Calculated properties

At the scalar-relativistic r2SCAN level, an isolated Rh⁰–La⁰ atom pair (pair potential normalized to the Coulomb repulsion of the bare nuclei, lowest electronic state obtained) (remark: not checked against measurements) shows a Coulomb screening function at an internuclear distance of 0.35 Å of 0.0877, a Coulomb screening function at an internuclear distance of 0.4 Å of 0.0695, a Coulomb screening function at an internuclear distance of 0.45 Å of 0.0563, a Coulomb screening function at an internuclear distance of 0.5 Å of 0.0461, a Coulomb screening function at an internuclear distance of 0.6 Å of 0.0309 and a Coulomb screening function at an internuclear distance of 0.7 Å of 0.0208.
According to optB88-vdW//rev-vdW-DF2, the reaction C2H2(a) → CHC(a) + H(a) on IrSi(011), Si termination, b < a < c axis convention (remark: not checked against measurements) has a ΔE of reaction with adsorbates at infinite separation of 0.71 eV.
At the r2SCAN+rVV10 level, the reaction N-H* + MoCp2H2 → N-MoH2(C5H5)* + CpH (MoCp2H2 = bis(cyclopentadienyl)dihydridomolybdenum) on AlN(0001), with NH2 on three in four of the top Al atoms and NH3 on the rest (1.00 nm² cell) (remark: not checked against measurements; other bonds change too; the gaseous product is hardly bound there; the polar slab has an unscreened field) shows a reaction energy from the separated reactants to the adsorbed products of 1.69 eV.
According to r2SCAN+rVV10, pseudomorphic Au on TiN(111) with a full monolayer of O on the next N sites (3-monolayer film) (remark: an idealized termination) has an electron work function of 5.23 eV, a nearest-neighbour distance between first-layer atoms and substrate O atoms of 2.43 Å, a mean Bader charge per first-layer atom of 0.09 e, a magnitude of the Hirshfeld spin moment per top-layer atom of 0.00 μ_B and a d-band centre of the outermost atomic layer, referenced to the Fermi energy of -3.52 eV.
At the r2SCAN+rVV10 level, the reaction Pd* + Cl* + Hacac(g) → Pd(acac)* + HCl(g) at a top Pd atom (originally bonded to 4 Cl) on (110) facet of α-PdCl2 (surface area of 1.55 nm² per cell) (remark: not checked against measurements; a state may be metastable) shows a reaction energy ΔE for taking up the ligand of 1.03 eV.
According to r²SCAN, hexagonal GaN (P63mc) with O substituting for 2.78% of the N atoms (1.2×10²¹ cm⁻³) (periodic dopants in charge state q = 0, undoped lattice parameters from r2SCAN, w/o SOC) (remark: not checked against measurements) has a height of the Fermi level above the conduction band bottom for rigid-band doping of the pure crystal to the same free-electron density of 1.338 eV and a Fermi-level density of states N(E_F) for the same number of electrons in rigid host bands of 2e+21 per eV per cm³.
According to ωB97M-V/C-PCM//B3LYP-D4, the aqueous cleavage of the Si-O bond of Si(OSiH3)2(CH3)-OSiH3 (a cluster model of a low-k organosilicate) by HO2⁻ (keeping its O-O bond) (3 added explicit waters, c(etchant) = 1 mol/L, along the associative path) (remark: this method missed its lab check) has an effective activation Gibbs energy at 25 °C (maximum rise above the lowest preceding minimum, reactants included) of 51.5 kJ/mol and a log10 of the Eyring rate constant per bond (s⁻¹) at 25 °C and 1 M etchant of 3.8.
At the rev-vdW-DF2 on r2SCAN+rVV10 geometries level, the reaction Si-O + H2O → Si-OH + H-O of one molecule with one Si-O bond in fluorine-doped silicate glass (SiOF) with 7 at% F (Si36F8O68 supercell) (one representative site, d(Si–O) = 1.62 Å, ∠Si–O–Si = 150°, attacked Si bound to 4 O, leaving O to 2 Si) (remark: the same calculation in r2SCAN+rVV10 missed its lab check on reaction energies; the glass is a bond-switching model) shows an overall reaction energy from the free gas molecule and guest-free glass to the product (negative if downhill) of 0.31 eV.
According to r2SCAN+SOC, YRh3C [#221] (at the r2SCAN equilibrium geometry) has a ρ₀λ figure of merit in the constant-mean-free-path approximation of 74.0 ×10⁻¹⁶ Ω m².
At the optB88-vdW//r2SCAN+rVV10 level, the reaction [C5H7O2]* + Ru(dmbd)(CO)3 → [C5H7O2]Ru(dmbd)(CO)2* + CO (Ru(dmbd)(CO)3 = tricarbonyl(2,3-dimethylbutadiene)ruthenium) at a full inhibitor layer of acetylacetone (enol) (bound by Hacac → C5H7O2* + ½ H2; 3.4 per nm²) on clean TiN (100) facet (A = 1.78 nm² per cell) (remark: not checked against measurements; from a constrained structure, not a true saddle) shows an E_TS − E(separated reactants) of 4.83 eV.
According to LAK on r2SCAN geometries, an In atom (neighbours O at 2.01, 2.02, 2.10 and 2.24 Å; nearest metal Zn at 3.09 Å; 2.17 Å from the defect) at an O vacancy (charge +2; the missing O was bonded to 2 In and 1 Ga; nearest metals In at 2.2 Å, Ga at 2.3 Å, In at 2.4 Å, In at 3.3 Å and Ga at 3.6 Å) in low-density a-InGaZnO4 (ρ = 5.53 g/cm³) (remark: such values missed their lab check, which had only other elements; a learned potential made the glass) has a quadrupole coupling constant C_Q of ¹¹⁵In of 390 MHz and an EFG asymmetry parameter η of 0.70.
According to PBEsol on r2SCAN+rVV10 geometries, a short-circuited RuO2(100)/Hf0.5Zr0.5O2(001)/RuO2(100) capacitor with a polar Pca2_1 film and O-terminated electrodes (8 cation planes thick, ordered alloy, rutile RuO2 strained to fit the film, abrupt single-domain model, polarization counted from cubic fluorite, polarized from bottom to top, with one O vacancy in the outermost layer at the bottom interface, one per 79 Å², neutral cell) (remark: not checked against measurements; an energy is sensitive to spin; the film became distorted at an interface) has an uncorrected vacancy formation energy referenced to O2 at 0 K of 1.88 eV.